First-principles data

When cubic potassium niobium oxide (+1% (001) biaxial strain) is calculated with mBJ, the calculated band gap is 2.19 eV.

When VNbO4 (space group Cmmm) (-0.8% biaxial strain in the (001) plane) is calculated with PET-OMat-S (machine-learned potential), the volume is 11.5 Å³ per atom.